Computed values

| Formula | Space group | Theory | Site moments (Mg) [μB] |
|---|---|---|---|
| Ba₃MgGa₃ | P6₃/mmc, No. 194 | r2SCAN | 0.06 |